orthorhombic In5GaBi2 (Pbam) by r²SCAN+rVV10 → unscreened Drude plasma frequency ħω_p 6.15 eV, smallest eigenvalue of the unscreened plasma frequency tensor 5.46 eV, lowest plasmon energy 11.59 eV, −Re(ε)/Im(ε) at a wavelength of 633 nm 1.3, total solar absorptance of an opaque surface 16 %, VLT (10 nm film) 11 %
C13H14AgClN2O4S2 (P-1) by r²SCAN+rVV10 shifted to the HSE06 gap → long-wavelength refractive index 1.82, ε_inf 3.31, refractive index at 589 nm 1.87, Δn (long-wavelength limit) 0.328, birefringence at 589 nm 0.371, Abbe value 21
orthorhombic Sr7In3N2 (Cmmm) by DFT-r2SCAN → Sr-4d N(EF) per eV per Sr atom 0.35, In-5s N(EF) per eV per In atom 0.018, In-5p N(EF) per eV per In atom 1.03, N-2p N(EF) per eV per N atom 0.095
tetragonal KBaPuBr6 (P42nm) by r²SCAN+U → site-resolved magnetic moment (Pu) 4.82 μ_B